First-principles data

We ran rev-vdW-DF2 on Ta₂AgF₁₂ (space group P-1, #2) and found that its calculated band gap is 0.00 eV.
We ran PET-OMat-S (machine-learned potential) on neutral Mn_Al in Sc₂Mn₃Al (space group R-3m, #166) (24-atom simulation cell, with respect to the elemental phases) and found that its formation energy is 0.51 eV.
When Pt_Au in Sr₂AuZn₅ (space group P2₁/m, #11) (1 out of 4) is calculated with PET-MAD-S 1.6 (machine-learned potential), the substitution energy is -0.28 eV.
We ran HSE06 on a slab cut parallel to the (100) plane of CaMgSb₂ (thickness ≈ 9 Å, indexed as {100} in the underlying tetragonal cell) and found that its ionization energy is 3.90 eV.
We ran HSE06 on neutral V_S (next to 1 Ta and 2 W) in a sheet of Ta₂W₂MoS₁₀ (30-atom simulation cell, with respect to the elemental phases) (remark: doubtful: it includes the strain energy of another functional's geometry) and found that its formation energy is 3.38 eV.
When the (10-10) surface of TaW4Mo (space group P-3m1) (11.7 Å film) is calculated with MS0, the work function is 4.24 eV.
We ran PBEsol on LaCoNiP₂ (space group I-4m2, #119) (remark: without LO-TO splitting) and found that its highest zone-center phonon is 352 cm⁻¹.
When neutral V_Cu in Zr₃PtCu₂Al₃ (space group P31m, #157) (27-atom simulation cell, with respect to the elemental phases) is calculated with MS-PBEl (remark: doubtful: it includes the strain energy of another functional's geometry), the formation energy is 2.19 eV.
When the (111) facet of L12 TiIr₃ (film 11.1 angstroms in thickness) is calculated with optB88-vdW, the calculated band gap is 0.00 eV.
We ran BEEF-vdW on neutral V_Bi (site 1 of 4) in Ca₄Ni₃Bi₈ (space group P-4m2, #115) (30-atom simulation cell, with respect to the elemental phases) (remark: doubtful: it includes the strain energy of another functional's geometry) and found that its formation energy is 0.55 eV.
We ran r2SCAN on the (100) facet of Ti₂Pd₃ (space group Cmcm, #63) (film 21.1 angstroms in thickness) and found that its work function is 4.77 eV.
When TiNb₂SiGe₅ (space group C2, #5) is calculated with PET-OMat-S (machine-learned potential), the formation energy is -0.38 eV per atom.
When Al substituting for Si in TcSi (space group P213) (1 in 16) is calculated with HSE06, the substitution energy is 0.48 eV.
We ran PBEsol on Fe₅Ni₇ (space group Cmmm, #65) and found that its magnetic moment is 1.40 μB per atom.
We ran PBEsol on Ag_Au in Y₅Au₂Sb (space group I4/mcm, #140) (1 out of 8) and found that its density of states within about 0.4 eV of the Fermi level is 0.913 states/eV per atom.
We ran PET-OMat-S (machine-learned potential) on N substituting for S (next to 3 Ti) in TiPtS4 (space group P-3m1) (1 in 16) (remark: doubtful: it includes the strain energy of another functional's geometry) and found that its substitution energy is 1.17 eV.